Task: estimate the PBEsol result for orthorhombic YScIn₂N₄ (space group #25).
Answer: average volume per atom 12.7 Å^3/atom

Q: What does r2SCAN+rVV10 give for orthorhombic RuGe (space group #62) (with the lattice vectors of NiGe)?
A: The average DOS within approximately ±0.4 eV of the Fermi level is 0.748 states/eV per atom.

Task: estimate the HSE06 result for CaCo2SiP (space group I4mm).
Answer: average DOS within approximately ±0.2 eV of the Fermi level 0.218 states/eV per atom, G_H 111.6 GPa, Hill-averaged Young's modulus 263.0 GPa, elastic stiffness coefficient c11 293.9 GPa, elastic stiffness coefficient c12 74.00 GPa and elastic stiffness coefficient c13 77.44 GPa

Q: What does evGW@r2SCAN give for beta-AgAlO₂?
A: The computed minimum direct energy gap is 3.429 eV.

Task: estimate the r2SCAN+D3(BJ) result for orthorhombic CsYLuF₇ (space group #38).
Answer: static relative permittivity 7.5

Q: What does HSE06 give for tetragonal PdInSn (space group #131)?
A: The formation enthalpy is -0.52 eV/atom.

Task: estimate the PET-OMAD-S (machine-learned potential) result for epsilon-ZrH₂.
Answer: elastic stiffness coefficient c44 22.42 GPa, polycrystalline Poisson's ratio ν (Hill average) 0.418, v_L (polycrystal) 5.213 km/s, transverse elastic wave velocity in the polycrystal 1.956 km/s and elastic Debye temperature θ_D 318.5 K

Q: What does SevenNet-l3i5 (machine-learned potential) give for antiperovskite La3InO (space group Pm-3m)?
A: The average volume per atom is 26.8 Å^3/atom.